Computed values

MoRuGe4 [#11], (010) slab, 5.2 Å thick; vdW-DF-C09; vacuum work function: 4.49 eV